Computed values

According to RPBE, Cl diffusion along the Σ13 (320)[001] symmetric tilt grain boundary in fcc Cu (remark: the same calculation in r2SCAN missed its lab check; may depend on the cell's width) has an activation energy for migration of the Cl interstitial or interstitialcy along [001] of 0.73 eV and an activation energy for migration of the Cl interstitial or interstitialcy along [2-30] of 1.17 eV.